When CdAlSbSe [R3m, #160] is calculated with r2SCAN+D4, the volume is 28.7 Å³/atom.
When the Sr-Pt-Ga compound SrPt3Ga2 [P6/mmm, #191] is calculated with PBEsol, the volume is 18.1 Å³/atom.